{"compound": "Hf₀.₅Zr₀.₅O₂:Mg (Pca2₁, 3.12% cation-site substitution, 1.56% of O sites vacant for charge balance)", "system": "(111) film at -3% biaxial strain, one quasi-random Zr16Hf15MgO63 cell, uniform polarization reversal with the polar and spacer layers swapping roles", "method": "DFT (LDA)", "remark": "the same calculation in r2SCAN+rVV10 missed its lab check; real films switch at far lower fields", "Ec (intrinsic, max. path slope, forward) [MV/cm]": 10.0, "theoretical intrinsic coercivity from the steepest slope of the polarization-reversal path, backward [MV/cm]": 6.8}
{"compound": "Ti-substituted Pca2₁ HfO₂, 12.5% of cation sites", "system": "stress-free, one quasi-random Hf28Ti4O64 cell, uniform polarization reversal through the tetragonal structure", "method": "r2SCAN+rVV10", "remark": "this method missed its lab check; the tetragonal structure is distorted; real films switch at far lower fields", "Ec (intrinsic, max. path slope, forward) [MV/cm]": 9.6, "theoretical intrinsic coercivity from the steepest slope of the polarization-reversal path, backward [MV/cm]": 17.5}